First-principles data

1. NaCl-type zirconium monosulfide: r2SCAN meta-GGA crystal density 5.75 g/cm^3, Fermi-level density of states 0.663 per eV per atom
2. scheelite-type CaF4Zn: r2SCAN meta-GGA crystal density 3.97 g/cm^3, energy relative to competing phases 13 meV per atom, cohesive energy of the solid 4.58 eV per atom
3. SnNb2O6 [C2/c]: r2SCAN+rVV10 crystal density 5.75 g/cm^3, energy relative to competing phases -31 meV per atom, cohesive energy of the solid 6.43 eV per atom
4. LiPbF3 [R3c]: r2SCAN meta-GGA crystal density 7.34 g/cm^3, energy relative to competing phases 10 meV per atom, cohesive energy of the solid 4.20 eV per atom
5. cesium tellurate [C2/m]: r2SCAN meta-GGA crystal density 4.54 g/cm^3, energy relative to competing phases 6 meV per atom, cohesive energy of the solid 3.67 eV per atom
6. Be2C6N6Os [Immm]: r2SCAN meta-GGA crystal density 2.15 g/cm^3, energy relative to competing phases 130 meV per atom, cohesive energy of the solid 6.20 eV per atom
7. AlReSi [Imm2]: r2SCAN+rVV10 crystal density 9.98 g/cm^3, energy relative to competing phases 26 meV per atom, cohesive energy of the solid 6.02 eV per atom
8. hexagonal FeInO3 [P6_3/mmc]: r2SCAN+U crystal density 6.14 g/cm^3, energy relative to competing phases 12 meV per atom
9. Cd3O4Rb2 [C2/c]: r2SCAN meta-GGA crystal density 5.61 g/cm^3, energy relative to competing phases 4 meV per atom, cohesive energy of the solid 3.04 eV per atom
10. BO6Sc3 [P6_3/m]: r2SCAN meta-GGA crystal density 3.38 g/cm^3, energy relative to competing phases 53 meV per atom, cohesive energy of the solid 7.04 eV per atom
11. NbS6Ti [Pm]: r2SCAN meta-GGA crystal density 3.54 g/cm^3, energy relative to competing phases 14 meV per atom, cohesive energy of the solid 4.63 eV per atom, Fermi-level density of states 0.16 per eV per atom
12. NaSrP [P-62m]: r2SCAN+rVV10 crystal density 3.13 g/cm^3, energy relative to competing phases -85 meV per atom, cohesive energy of the solid 3.21 eV per atom
13. molybdenum borosilicide T2 phase: r2SCAN meta-GGA crystal density 8.74 g/cm^3, energy relative to competing phases 3 meV per atom, cohesive energy of the solid 6.07 eV per atom, Fermi-level density of states 0.57 per eV per atom [measured: density = 8.8 g/cm³ (T2, tetragonal D8)]
14. B4EuW [Cmmm]: r2SCAN meta-GGA crystal density 9.62 g/cm^3, energy relative to competing phases 30 meV per atom, cohesive energy of the solid 6.24 eV per atom, Fermi-level density of states 0.46 per eV per atom
15. ClTe [C2/m]: r2SCAN+D4 crystal density 4.51 g/cm^3, energy relative to competing phases 31 meV per atom
16. K3O3Sb [R3m]: r2SCAN+rVV10 crystal density 3.40 g/cm^3, energy relative to competing phases 158 meV per atom, cohesive energy of the solid 3.57 eV per atom
17. NaPt3O4 [Pm-3n]: r2SCAN meta-GGA crystal density 12.05 g/cm^3, energy relative to competing phases -26 meV per atom, cohesive energy of the solid 4.60 eV per atom, Fermi-level density of states 0.13 per eV per atom
18. mercuric oxide [I4/mmm]: rev-vdW-DF2 crystal density 12.35 g/cm^3, energy relative to competing phases 144 meV per atom, Fermi-level density of states 0.33 per eV per atom [measured: HgO (Pnma): density = 11.14 g/cm³ (298 K)]
19. NaHg2O2I [P6222]: r2SCAN meta-GGA crystal density 7.40 g/cm^3, energy relative to competing phases -46 meV per atom, cohesive energy of the solid 2.31 eV per atom
20. Cd3Ge4O12Zn [R3]: r2SCAN meta-GGA crystal density 6.70 g/cm^3, energy relative to competing phases 23 meV per atom, cohesive energy of the solid 4.37 eV per atom
21. SrPtN [P4/mmm]: rev-vdW-DF2 crystal density 8.70 g/cm^3, Fermi-level density of states 0.336 per eV per atom
22. Be2CuGaS4 [I-42m]: r2SCAN meta-GGA crystal density 3.53 g/cm^3, energy relative to competing phases 27 meV per atom, cohesive energy of the solid 4.21 eV per atom
23. Ag2KPS4 [I-42m]: r2SCAN meta-GGA crystal density 3.79 g/cm^3, energy relative to competing phases -19 meV per atom, cohesive energy of the solid 3.32 eV per atom
24. potassium nitrate-III: r2SCAN meta-GGA crystal density 2.17 g/cm^3, energy relative to competing phases -143 meV per atom [measured: KNO3 (niter, orthorhombic, Pnma): density = 2.1 g/cm³]
25. AsAuCs2Mn [P4/nmm]: r2SCAN+rVV10 crystal density 5.30 g/cm^3, energy relative to competing phases 81 meV per atom, cohesive energy of the solid 2.84 eV per atom, Fermi-level density of states 0.55 per eV per atom
26. silicon diiodide [P-3m1]: r2SCAN+D4 crystal density 4.50 g/cm^3, energy relative to competing phases 330 meV per atom
27. copper antimony disulfide [Cmc2_1]: r2SCAN meta-GGA crystal density 4.66 g/cm^3, energy relative to competing phases 43 meV per atom, cohesive energy of the solid 3.37 eV per atom [measured: CuSbS2 (chalcostibite, Pnma): density = 4.95 g/cm³ (natural mineral)]
28. YTeSeS [Cmcm]: r2SCAN+rVV10 crystal density 5.61 g/cm^3, cohesive energy of the solid 4.58 eV per atom, Fermi-level density of states 0.153 per eV per atom
29. orthorhombic calcium hydride: r2SCAN+rVV10 crystal density 2.00 g/cm^3, energy relative to competing phases -365 meV per atom, cohesive energy of the solid 2.99 eV per atom [measured: density = 1.9 g/cm³ (orthorhombic, calculated from unit cell), cohesive energy = 2.75 eV per atom]
30. AgNdTe2 [P2_12_12]: r2SCAN meta-GGA crystal density 6.61 g/cm^3, energy relative to competing phases 29 meV per atom
31. lanthanum chromite [Pnma]: r2SCAN meta-GGA crystal density 6.75 g/cm^3, energy relative to competing phases -126 meV per atom, cohesive energy of the solid 6.37 eV per atom [measured: density = 6.74 g/cm³ (perovskite)]
32. Au2HfPd [Pmmn]: r2SCAN meta-GGA crystal density 16.41 g/cm^3, energy relative to competing phases -13 meV per atom, cohesive energy of the solid 4.98 eV per atom, Fermi-level density of states 0.35 per eV per atom